Calculated properties

WMo2Te4Se2 (P3m1) was studied in r²SCAN+rVV10, where its average QTAIM charge of W equals 0.70 e, its average QTAIM charge of Mo equals 0.88 e, its average QTAIM charge of Te equals -0.33 e and its average QTAIM charge of Se equals -0.57 e. Within r²SCAN+rVV10, K2CuGeBr5 (Cmc2_1) is found to have a nearest-neighbour Cu–Br distance of 2.37 Å, a nearest-neighbour Ge–Br distance of 2.63 Å and a nearest-neighbour K–Br distance of 3.17 Å. HfPtZn2 (Cmcm) was studied in r2SCAN, where its lightness (L*) equals 76, its CIE a* equals 2, its color parameter b* equals -3 and its chroma (C*_ab) equals 3. ZrIr2Zn (P4/mmm) was studied in r2SCAN, where its electric field gradient V_zz at Zr equals -3.17 ×10²¹ V/m², its zirconium electric field gradient (EFG) asymmetry parameter equals 0.00, its magnitude of the Zr quadrupole coupling constant equals 13.5 MHz, its highest NQR transition frequency for Zr equals 4.05 MHz, its electric field gradient V_zz at Zn equals -0.20 ×10²¹ V/m² and its zinc electric field gradient (EFG) asymmetry parameter equals 0.00. SrRhSi (P4/nmm) was studied in r²SCAN+rVV10, where its imaginary part of the dielectric constant due to interband transitions at 3 eV equals 6.7 and its imaginary part of the dielectric constant due to interband transitions at 5 eV equals 4.5. C12H10N6 (P-1) was studied in r²SCAN+rVV10, where its number of electrons in occupied 2p states per C atom equals 2.7, its C 2p-band center vs. VBM (occupied states) equals -5.85 eV, its number of electrons in occupied 1s states per H atom equals 0.7, its H 1s-band center vs. VBM (occupied states) equals -6.93 eV, its number of electrons in occupied 2p states per N atom equals 3.5 and its N 2p-band center vs. VBM (occupied states) equals -4.95 eV. Within r2SCAN, ErMgSn (I4/mmm) is found to have a nearest-neighbour Mg–Sn distance of 3.07 Å and a nearest-neighbour Er–Sn distance of 3.10 Å. Ni3Rh2Ga8 (Cmmm) was studied in r2SCAN, where its plasma energy equals 4.70 eV, its Fermi velocity v_F (rms) equals 5.23 ×10⁵ m/s, its ρ·λ equals 13.2 ×10⁻¹⁶ Ω m², its min. plasma freq. equals 4.07 eV, its Drude plasma energy (maximum over directions) equals 5.57 eV and its ρ × λ (best axis) equals 9.56 ×10⁻¹⁶ Ω m².